First-principles data

Task: estimate the r2SCAN+rVV10 result for Cu2HfSe2Te [#12].
Answer: calculated band gap 0.51 eV

Q: What does DFT (r2SCAN) give for a neutral V_Rb center in RbMg4Sb3 [#123] (32-site supercell)?
A: The mean outward displacement of first-shell atoms from the defect site is -0.003 angstrom and the largest atomic shift in the host crystal is 0.088 angstrom.

Task: estimate the vdW-DF-cx result for the (100) YZrGe surface [#129] (8.3 Å slab).
Answer: calculated band gap 0.00 eV

Task: estimate the r2SCAN+D3(BJ)-ATM result for TlSe-type InGaSe2.
Answer: near-Fermi-level density of states (DOS, window half-width ≈ 0.2 eV) 0.079 states/eV per atom

Task: estimate the DFT (r2SCAN) result for the (110) HfMoO4 surface [#141] (7.0 Å slab) (remark: doubtful: two programs disagree under PBEsol).
Answer: γ_surf 1.52 J m⁻²

Task: estimate the DFT (r2SCAN) result for a P_Te center in Ag2Te2Se [#2] (substituted fraction x = 1/14).
Answer: substitution energy 0.54 eV

Q: What does DFT (r2SCAN) give for BaSr3Rh2H10 [Pmm2]?
A: The calculated band gap is 0.58 eV.

Q: What does DFT (PBEsol) give for a neutral Ca_Au center in SrCa3Au4 [#123] (32-site supercell)?
A: The near-Fermi-level density of states (DOS, window half-width ≈ 0.4 eV) is 0.632 states/eV per atom.

Q: What does DFT (LDA) give for the (001) RbHgBr3 surface [#12] (10.2 Å slab) (remark: doubtful: it includes the strain energy of another functional's geometry)?
A: The γ_surf is 0.12 J m⁻².

Task: estimate the MS1 result for the (100) NbPd surface [#12] (13.6 Å slab).
Answer: work function 4.27 eV

Task: estimate the HSE12s result for Ba8Ir4Al3Ga [#160].
Answer: near-Fermi-level density of states (DOS, window half-width ≈ 0.4 eV) 0.822 states/eV per atom and energy relative to the composition-weighted average of Ba2IrAl and Ba2IrGa in their R3m forms -0.282 meV per atom

Task: estimate the hybrid DFT (HSE06) result for the (110) surface of Ir2CoZn [P4mm] (3.8 Å film) (remark: doubtful).
Answer: work function 4.72 eV